[DFT-r2SCAN] LaYSc2Pt4 intermetallic (#123) (remark: doubtful): alloy formation enthalpy from the P4/mmm parent compounds YScPt2 and LaScPt2 = 16.94 meV/atom